Simulation summary

Crystal, System, Theory, Crystal volume per cation-sublattice site [Å³], c/a
layered hexagonal (held flat) GaN with Be on 25% of the cation sites and Sn on 25% of the cation sites, "stress-free, one quasi-random Ga24Be12Sn12N48 cell", r2SCAN+rVV10, 22.64, 1.497